r2SCAN+rVV10 predicts that the ordered LiTe<sub>0.5</sub>S<sub>1.5</sub>(001) surface in P2<sub>1</sub>/c has a surface energy of 0.4 J/m².
r2SCAN gives the (331) surface of IrIn2 in Fm-3m a surface energy of 1.1 J/m².